DFT results

Formula & Space group & System & Theory & DOS within ~0.4 eV of EF [states/eV per atom] & Spin polarization near the Fermi level [%] & Largest local spin magnetic moment μ_spin [μB] \\
\hline
Li2Ni3SbO8 & R-3m, No. 166 & +3% biaxial strain in the (0001) plane & DFT (PBE) & 0.395 & 94.43 & 0.771 \\